First-principles data

An O atom (bonded to 2 Ga and 1 Zn; 3.08 Å from the defect) at an O vacancy holding two H (charge 0; as two H on metals; the missing O was bonded to 3 Zn; nearest metals Zn at 1.6 Å, Zn at 2.1 Å, Zn at 2.3 Å, Zn at 3.1 Å and In at 3.7 Å) in amorphous InGaZnO4 quenched at 270 K/ps was studied in r2SCAN (remark: not checked against measurements; a learned potential made the glass; with the core hole its sign may differ), where its initial-state chemical shift of the O 1s binding energy from its mean in the defect-free film equals -0.08 eV and its initial-state O 1s core-level shift (CLS) from the same atom's binding energy in the pristine structure equals 0.04 eV.